CsK3Na4Se4 (P-43m) by DFT-r2SCAN (remark: doubtful: the cell and its end members may not have kept one structure) -> E_mix (ref. KNaSe and CsNaSe, both F-43m) 8.081 meV atom⁻¹